Calculated properties

## SrCa₇Mn₆Cr₂O₂₃ (P1)
r2SCAN+U results
mean Bader basin volume (Sr): 15.2 Å³
mean Bader basin volume (Ca): 11.2 Å³
mean Bader basin volume (Mn): 7.2 Å³
mean Bader basin volume (Cr): 7.2 Å³
mean Bader basin volume (O): 12.0 Å³

## YSc₁₄Zr (P4/mmm)
r²SCAN results
mean Bader basin volume (Y): 25.7 Å³
mean Bader basin volume (Sc): 22.6 Å³
mean Bader basin volume (Zr): 49.8 Å³